First-principles data

Ba2Cd(BO3)2 (20-1) surface in C2/m, top layer O, then B by r2SCAN => filled surface states above valence top 0.90 eV, empty surface states below conduction bottom 0.45 eV, tensile surface stress averaged over directions -0.7 N/m
CaLaBi6 in P4/mmm, (112) surface, ending in CaLaBi6 over CaLaBi6 by r2SCAN+rVV10 => tensile surface stress averaged over directions 1.1 N/m